Task: estimate the r²SCAN solubilities by mass action, with pair-diffusion equations result for the Ge junction formed by a 480 s drive-in at 680 °C from a 100 nm layer with 1×10²⁰ cm⁻³ P into a background doping of 1×10¹⁷ cm⁻³ Ga.
Answer: active dopant at the surface 4.13 10¹⁹ cm⁻³